Calculated properties

Calculations on Cs2AlP3O10 (P21/c, no. 14) with r²SCAN with spin–orbit coupling yield a r2SCAN gap with the coupling of 5.48 eV.

With r²SCAN with spin–orbit coupling, we obtain for C16H14Cl2N2 (P-1, no. 2) a r2SCAN gap with the coupling of 3.18 eV.

Calculations on Ag2Al2TeSe3 (C2, no. 5) with r²SCAN with spin–orbit coupling yield a r2SCAN gap with the coupling of 1.65 eV.

Calculations on Li4TlBiO6 (C2, no. 5) with r²SCAN with spin–orbit coupling yield a r2SCAN gap with the coupling of 1.87 eV.